We ran r2SCAN+rVV10 on Co2ZnGe (space group Fm-3m) and found that its shear modulus is 88 GPa and its Young's modulus is 230 GPa.

We ran DFT-r2SCAN on PrMnO4 (space group #14) and found that its shear modulus is 46 GPa and its Young's modulus is 121 GPa.

We ran DFT-r2SCAN on Y4Co3Ga16 (space group #123) and found that its shear modulus is 66 GPa and its Young's modulus is 161 GPa.

When Ca2Mo3O8 (space group #2) is calculated with r2SCAN+U+rVV10, the shear modulus is 48 GPa and the Young's modulus is 129 GPa.

We ran DFT-r2SCAN on Sc5Pd3 (space group #123) and found that its shear modulus is 39 GPa and its Young's modulus is 102 GPa.

We ran DFT-PBEsol on B2 PdIn and found that its shear modulus is 35 GPa and its Young's modulus is 96 GPa.

We ran DFT-PBEsol on Sc2AsSe (space group P63/mmc) and found that its shear modulus is 58 GPa and its Young's modulus is 144 GPa.

When Zr4Cu3As8 (space group #115) is calculated with DFT-r2SCAN, the shear modulus is 56 GPa and the Young's modulus is 145 GPa.

When Nd5Se2S2 (space group #166) is calculated with DFT-r2SCAN, the shear modulus is 27 GPa and the Young's modulus is 72 GPa.

When YCu2Ga3 (space group #191) is calculated with r2SCAN+rVV10, the shear modulus is 63 GPa and the Young's modulus is 159 GPa.

When cadmium pyrotantalate (Cd2Ta2O7) (space group #227) is calculated with DFT-r2SCAN, the shear modulus is 94 GPa and the Young's modulus is 239 GPa.

We ran r2SCAN+rVV10 on KInSe2 (space group #140) and found that its shear modulus is 17 GPa and its Young's modulus is 42 GPa.